DFT results

YBrClI in P-1, -1% uniaxial strain along [010] by r2SCAN+D3(BJ) (remark: doubtful) => mean electron effective mass 1.31 m_e
Mo2Ru3 in P3m1, at 8 GPa by GGA-PBEsol => volume 13.8 Å³/atom
tetragonal potassium niobate, +2% equibiaxial strain in (110) by r²SCAN (remark: doubtful) => mean electron effective mass 0.44 m_e
CmCl3 in P63/m, +3.6% shear strain between [11-20] and [1-100] by r2SCANh => largest spin moment on one atom 6.558 μB
MgZnO2 in P3m1, uniaxial strain ∥ [11-20]: -3% by LDA+U (remark: doubtful) => hole mass (harmonic mean over directions) 0.832 m_e
Nb3W2Mo4 in P-3m1 by r²SCAN => bulk modulus 252 GPa
Ag2Al2S3Te in C2, +0.8% uniaxial strain along [001] by HSE => longest distance from Al to its first shell of neighbours 2.270 Å, mean transverse strain -0.314 %
Mn3FePd4 in P2/m, +1% equibiaxial strain in (001) by PET-OMat-S (machine-learned potential) => volume 14.9 Å³/atom
CaAgTeBr in R-3m by r²SCAN => calculated smallest direct gap 2.230 eV
Mg4Ag3 in I4/mmm by GGA-PBEsol => density of states within about 0.2 eV of the Fermi level 0.274 states/eV per atom
PuRu3B2 in P6/mmm by GGA-PBEsol => bulk modulus 249 GPa
Sn5Si3 in P-4m2 by GGA-PBEsol => elastic constant C33 77.38 GPa, elastic constant C44 34.44 GPa, Poisson's ratio (Hill average) 0.298, Vickers hardness (empirical estimate) 3.884 GPa, longitudinal speed of sound in a polycrystal 4.255 km/s, transverse speed of sound in a polycrystal 2.281 km/s